First-principles data

Calculations on CsCdInBr4 in P21/m with r2SCAN+rVV10 yield a principal component of the electric field gradient at the cesium site of 1.27 ×10²¹ V/m², an asymmetry parameter of the electric field gradient at Cs of 0.53, an absolute value of the nuclear quadrupole coupling constant of cesium of 0.105 MHz, a max. NQR freq. (Cs) of 0.022 MHz, a principal component of the electric field gradient at the cadmium site of -4.95 ×10²¹ V/m² and an asymmetry parameter of the electric field gradient at Cd of 0.38.
With r2SCAN+U+rVV10 shifted to the HSE06 gap, we obtain for Fe4(C2O4)(PO4)2·2H2O in P21/c a direct absorption onset at α = 1 μm⁻¹ of 2.91 eV, a computed onset energy in excess of the band gap Eg of 0.01 eV, a direct absorption onset at α = 10 μm⁻¹ of 5.90 eV, an optical absorption coefficient for vertical transitions at a wavelength of 589 nm of 0.00 per μm and a theoretical maximum power conversion efficiency of a 0.5 μm thick solar cell from direct absorption of 3.3 %.